Computed values

Crystal  System  Functional  Length of the breaking Cu–O bond [angstrom]  Mayer bond order of the scissile copper–oxygen bond  Length of the breaking H–Cl bond [angstrom]  Mayer bond order of the scissile hydrogen–chlorine bond  Length of the forming Cu–Cl bond [angstrom]  Mayer bond index for the forming Cu-Cl bond
the transition state of the gas-phase protolysis Cu(P(CH3)3)(acac) + HCl → Cu(P(CH3)3)Cl + Hacac  singlet path; Hacac: acetylacetone (enol), acac: acetylacetonate  ωB97X-D3(BJ)  2.02  0.53  1.81  0.34  2.87  0.16